## NiBi$_3$ (Pnma), isolated Au solute atom
r2SCAN+rVV10 results
remark: it replaces Bi; with a chemical potential of 0.0 eV for the replaced atom
dissolution energy from the elemental solute: 0.23 eV

## NbNiP (Pnma), isolated Cu solute atom
r2SCAN meta-GGA results
remark: it replaces Ni; with a chemical potential of -0.52 eV for the replaced atom
dissolution energy from the elemental solute: 0.63 eV

## In4As3Se (I-42m), dilute N solute on Se's site
r2SCAN+rVV10 results
remark: with a chemical potential of -1.31 eV for the replaced atom
dissolution energy from the elemental solute: -0.63 eV

## molybdenum, isolated Se solute atom
r2SCAN meta-GGA results
remark: it replaces Mo
dissolution energy from the elemental solute: 1.27 eV
dissolution energy at saturation: 2.39 eV
solute misfit volume: -1.0 Å³ per solute atom
binding energy E$_b$ of the most strongly bound adjacent solute–vacancy pair: 0.71 eV

## delta-niobium nitride, dilute substitutional zirconium on the niobium site
r2SCAN meta-GGA results
remark: with a chemical potential of -0.69 eV for the replaced atom
dissolution energy from the elemental solute: -2.41 eV

## tetragonal Sc₂Rh₅ZnB₂ (P4/mbm), Cu at infinite dilution
r2SCAN meta-GGA results
remark: it replaces Sc; with a chemical potential of -2.9 eV for the replaced atom
dissolution energy from the elemental solute: -0.38 eV

## FePd2Se2 (Ibam), dilute Ni solute
r2SCAN meta-GGA results
remark: it replaces Fe; with a chemical potential of -0.19 eV for the replaced atom
dissolution energy from the elemental solute: -0.28 eV

## NiSi2 (Fm-3m), dilute Fe solute
r2SCAN meta-GGA results
remark: it replaces Ni; with a chemical potential of -1.05 eV for the replaced atom
dissolution energy from the elemental solute: -1.49 eV

## Ti6Sn2O (P-3m1), dilute Si solute
r2SCAN meta-GGA results
remark: it replaces Sn; with a chemical potential of -1.06 eV for the replaced atom
dissolution energy from the elemental solute: -1.32 eV

## GdRu$_2$SiC (Cmcm), isolated Co solute atom
r2SCAN meta-GGA results
remark: it replaces Ru; with a chemical potential of -0.44 eV for the replaced atom
dissolution energy from the elemental solute: -0.02 eV

## La$_6$Pd$_{13}$Zn$_4$ (Im$\bar{3}$m), isolated Ge solute atom
r2SCAN meta-GGA results
remark: it replaces Pd; with a chemical potential of -0.99 eV for the replaced atom
dissolution energy from the elemental solute: -1.07 eV

## Co3Ga2Ge (Cmmm), dilute Sb solute
r2SCAN meta-GGA results
remark: it replaces Ge; with a chemical potential of -0.21 eV for the replaced atom
dissolution energy from the elemental solute: 0.92 eV